A Sr_C center in zinc-blende silicon carbide (charge state +4) was studied in DFT (r2SCAN), where its Sr displacement from the ideal lattice site equals 0.00 angstrom.